With band alignment in G0W0 (on r2SCAN's bands), we obtain for a (0001)-oriented surface of Ca2(O2)F2 (No. 164) (remark: the crystal distorts in a learned potential) a G₀W₀ ionisation potential (IP) of 7.92 eV and an EA (G0W0, most stable surface) of 0.78 eV. Calculations on a (201)-oriented surface of ScSeS (No. 12) with band alignment in G0W0 (on r2SCAN's bands) yield a G₀W₀ ionisation potential (IP) of 7.47 eV and an EA (G0W0, most stable surface) of 5.46 eV. Calculations on a (100)-oriented surface of RaSr3Ti4O12 (No. 107) with band alignment in G0W0 (on r2SCAN's bands) (remark: from the mean of two faces 3.1 eV apart) yield a G₀W₀ ionisation potential (IP) of 5.87 eV and an EA (G0W0, most stable surface) of 2.26 eV. With band alignment in G0W0 (on r2SCAN's bands), we obtain for a (001)-oriented surface of BiSb3S6 (No. 26) (remark: from the mean of two unlike faces) a G₀W₀ ionisation potential (IP) of 6.22 eV and an EA (G0W0, most stable surface) of 4.38 eV.